Simulation summary

- Si: silicon with 1 As and 2 C added, and 2 Si removed, structure 901db2: r2SCAN meta-GGA energy relative to the starting structure -0.20 eV
- HfO2: monoclinic HfO2 with 1 O and 1 H added, in charge state +1, structure 89bf3c: PBEsol energy relative to the starting structure -0.38 eV